monoclinic hafnia, Cu(i), charge 0, spin 1/2, about C1 symmetry, nucleus: Hf with 7 O at 2.08 to 2.26 Å and 1 Cu at 2.70 Å, 2.7 Å from the atom with the most spin by DFT-HSE06 (remark: hardly checked against measurements for such a metal; this charge is never the stable one; the orbital term is left out, and may be large; the isotropic part lacks core polarization) -> smallest-magnitude principal value of the ¹⁷⁷Hf hyperfine tensor 4.25 MHz, intermediate-magnitude principal value of the ¹⁷⁷Hf hyperfine tensor -6.40 MHz, largest-magnitude principal value of the ¹⁷⁷Hf hyperfine tensor -8.92 MHz